Calculated properties

| Formula | Symmetry | System | Functional | Remark | Initial-state C 1s binding-energy shift from the perfect crystal (one atom 2.9 Å from the defect's centre, the lower in value of 2 sorts there) [eV] | Initial-state C 1s binding-energy shift from the perfect crystal (one atom 2.9 Å from the defect's centre, the higher in value of 2 sorts there) [eV] | Initial-state C 1s binding-energy shift from the perfect crystal (one atom 3.0 Å from the defect's centre) [eV] | Initial-state C 1s binding-energy shift from the perfect crystal (one atom 3.3 Å from the defect's centre) [eV] | Initial-state Si 2p binding-energy shift from the perfect crystal (one atom 3.4 Å from the defect's centre) [eV] | Initial-state Si 2p binding-energy shift from the perfect crystal (one atom 3.5 Å from the defect's centre) [eV] |
|---|---|---|---|---|---|---|---|---|---|---|
| 4H-SiC | P63mc | As on Si's site next to F on C's site, 4H polytype, charge 0, on the Si site with 4 C at 1.89 to 1.90 Å and the C site with 4 Si at 1.89 Å | DFT-r2SCAN | such values missed their lab check | -0.09 | 0.40 | 0.30 | 0.36 | 0.07 | -0.01 |